[ωB97M-V/SMD//B3LYP-D4 with no outer waters] [Hg(C5H7O2)(OH)] in water, linear, singlet, ligand bound by 1 C; ligand, in any protonation state: acetylacetonate: Wiberg bond order from Hg to the ligand's C = 0.50, Wiberg bond order from Hg to hydroxide = 0.39